Calculated properties

crystal  symmetry  case  functional  remark  specific surface energy [J/m^2]
ordered Ge0.2Si0.8C (30-4) surface  P21  -  r²SCAN  -  2.71
AgBiP2S6 (210) surface  P21  -  r²SCAN+rVV10  -  0.34
Ca8Cd7As6Se6 (10-2) surface  Pm  -  r²SCAN+rVV10  -  0.55
RbCuAu4 (11-21) surface  P-6m2  -  r²SCAN  -  0.68
CaAu2Ge2  I4/mmm  (102) surface  r²SCAN  -  0.67
Y3Ge8 (017) surface  Immm  -  r²SCAN  -  0.84
Rh2Ir2Si3As  P21/c  (100) surface  r²SCAN  -  0.69
Ca3Hf5C5O3 (0001) surface  R3m  -  r²SCAN  -  1.58
Cs2CaGeO4 (101) surface  I-4  alt. termination  r²SCAN  perhaps lowered by a distortion  0.55
MnNi3Sn2 (11-20) surface  P-3m1  -  r²SCAN  -  1.07
AcBr3  P63/m  (11-20) surface  r²SCAN+rVV10  -  0.29
Zn2Sn3Ta2O13 (100) surface  P-1  -  r²SCAN  -  0.75